First-principles data

compound & system & functional & remark & Mo Bader charge (ground state) [e] & Bader charge of Mo with the core hole (hole charge included) [e] & initial-state Mo 3d5/2 CLS range over like atoms (max − min) [eV] \\
\hline
bare Mo(110) & surface Mo atom (bonded to 10 Mo, and to Cl of the adsorbate; level with the adsorbate-free surface's top heavy atom; one of 8 alike) beside the adsorbed product of the step MoCl3* → MoCl2* + Cl* (earlier: MoCl5 dissociates at its bond to Cl, then the fragment gives Cl to the face), coverage 0.89 per nm² & r2SCAN on r2SCAN+rVV10 geometries & the product may have lower forms & 0.14 & -0.28 & 0.11 \\